Calculated properties

* C₅H₆N₃NaO₇(011) surface (P2₁/m, no. 11), terminated by a half-occupied layer of H over O, a half-occupied layer of H and Na, from the bulk band edges: r²SCAN+rVV10 E_vac − E_VBM 6.10 eV
* rutile GeO₂, N substituting for O adjacent to the O vacancy: PBE0 (1+/2+) charge transition level above the VBM 1.64 eV, (1-/1+) charge transition level above the VBM 3.54 eV
* HgS₃Zn₂ (Fdd2, no. 43), S antisite on the Hg site: DFT-HSE06 (1+/2+) charge transition level above the VBM 0.00 eV, (1+/2+) charge transition level below the CBM 2.10 eV, (0/1+) charge transition level above the VBM 0.63 eV, (0/1+) charge transition level below the CBM 1.48 eV, (2-/0) charge transition level above the VBM 1.69 eV, (2-/0) charge transition level below the CBM 0.41 eV
* AsMgPSn(001) surface (Cc, no. 9), terminated by a half-occupied layer of AsP over MgSn, from the bulk band edges: r²SCAN+rVV10 E_vac − E_VBM 5.49 eV